r2SCAN run on CaReO4Cl·2H2O in Cmcm, (110) surface, ending in Ca over O finished: filled surface-state position with respect to the VB maximum = 0.27 eV, mean of the two principal surface stresses (tension positive) = -0.2 N/m
r2SCAN run on Zr(SO4)2(100) surface in Pnma, No. 62, terminated by O (out of 3 O) over O, O, a half layer of S, 2 O (out of 3 O) and S finished: filled surface-state position with respect to the VB maximum = 0.95 eV, mean of the two principal surface stresses (tension positive) = 2.0 N/m